KFeO₂ (potassium monoferrite) [P2₁2₁2₁, orthorhombic] / r2SCAN+U+rVV10 / theoretical smallest direct gap: 3.57 eV
palmierite-type Ba₃Nb₂O₈ / DFT-HSE06 / ΔEf: -3.00 eV atom⁻¹
TlFeSbCl6 [P-1] / r2SCAN+rVV10 / ΔEf: -1.13 eV atom⁻¹
AgPS₃ [C2/m, monoclinic] / DFT-HSE06 / theoretical bandgap: 1.99 eV